First-principles data

Crystal  Space group  System  Functional  Remark  Result
triclinic MnSc7V8O32  P1, triclinic  -  r2SCANh  -  calculated band gap 2.2 eV
Sc2MgO  R-3m  (10-14) surface  r²SCAN  on (10−14), nearest to Sc  r²SCAN co-adsorption energy of adjacent H2 fragments -1.55 eV
orthorhombic Hf2TiN  Immm, orthorhombic  (105) facet  r2SCAN+rVV10  -  surface energy per unit area 2.4 J/m^2
Ag2ZnSnTe4  I-42m  -  r2SCAN+rVV10  -  calculated band gap 0.0 eV
orthorhombic RbGe3As3  Pnma, orthorhombic  (001) facet  r2SCAN+rVV10  -  surface energy per unit area 0.4 J/m^2
rhombohedral BaSnF6  R-3, rhombohedral  -  r2SCAN+rVV10  -  ρ 5.41 g/cm3; ΔE vs. competing phases -121 meV atom⁻¹; E_coh 4.80 eV atom⁻¹
tetragonal VMn2Al5  I4/mmm, tetragonal  -  r²SCAN  -  total magnetic moment per atom 0.6 μB/atom
rhombohedral Zr5Ga2C3  R-3m, rhombohedral  interstitial F  GGA-PBEsol  -  F–host binding energy for a single guest atom 3.69 eV; effective volume of one added fluorine atom 3.5 Å3; change in total magnetic moment of the cell on adding one F atom 0.00 μ_B